Simulation summary

formula & case & theory & remark & result \\
\hline
tin substituting for gallium together with added hydrogen near the amorphous SiO$_2$/amorphous InGaZnO$_4$ interface & 0.2 Å into the amorphous InGaZnO4 from interface 1 & r²SCAN & one site in one model; not checked against measurements & passivation reaction energy referenced to H$_2$ molecules, with the Fermi level at mid-gap of amorphous InGaZnO$_4$ (negative = exothermic) -1.28 eV \\
an O dangling bond (backed by one Si) with added H near the interface of SiO2 on the polar faces of 4H-SiC & 3.3 Å into the amorphous SiO2 from interface 1, the Si face, (0001), of 4H-SiC against SiO2 & r²SCAN & one site in one model; a lower structure may be missing; the same calculation in HSE06 missed its lab check & ΔE$_{rxn}$ of passivation by atom exchange with molecular H$_2$ (< 0 if exothermic, mid-gap Fermi level in 4H-SiC) -2.47 eV \\
near-interfacial V_O defect containing 2 added H atoms, a-Al$_2$O$_3$ on a-InGaZn$_4$O$_7$ & 0.2 Å into the amorphous Al2O3 from interface 1 & HSE & one site in one model; a nearby site is lower; a lower state of another sort isn't counted; a lower structure may be missing; the passivant doesn't stay bonded at the defect; not checked against measurements & passivation reaction energy referenced to H$_2$ molecules, with the Fermi level at mid-gap of amorphous InGaZn$_4$O$_7$ (negative = exothermic) -1.51 eV \\
V_O–H complex near the a-Al$_2$O$_3$/a-InGaZnO$_4$ interface & 0.4 Å into the amorphous Al2O3 from interface 2 & HSE & one site in one model; includes a wider rearrangement of the stack; an unsure charge correction; a lower structure may be missing; the passivant doesn't stay bonded at the defect; not checked against measurements & passivation reaction energy referenced to H$_2$ molecules, with the Fermi level at mid-gap of amorphous InGaZnO$_4$ (negative = exothermic) -2.42 eV \\
vacant O site with hydrogen introduced, located close to where amorphous Al$_2$O$_3$ meets the (001) face of bixbyite In$_2$O$_3$ & 4.7 Å into the bixbyite In2O3 from interface 1 & HSE & one site in one model; the passivant doesn't stay bonded at the defect; its depth differs with its charge; not checked against measurements & passivation energy E$_{pass}$ relative to H$_2$ molecules at E$_F$ = E$_{VBM}$ + E$_g$/2 of bixbyite In$_2$O$_3$ (< 0 if exothermic) -1.04 eV \\